compound; system; theory; remark; areal density of contacts from the film's Hf to the electrode's Ir [per nm²]; shortest length of contacts from the film's Hf to the electrode's Ir [Å]; mean length of contacts from the film's Hf to the electrode's Ir [Å]
a shorted capacitor of polar (Pca21) Hf0.5Zr0.5O2 (001) between O-ended IrO2(100) electrodes; 8 cation planes thick, ordered alloy, rutile IrO2 strained to fit the film, abrupt single-domain model, polarization counted from cubic fluorite, with 1 O added for each outermost cation at its top interface, polarized toward the top interface, at the interface that the polarization points away from; r2SCAN+rVV10; not checked against measurements; 6.3; 3.11; 3.31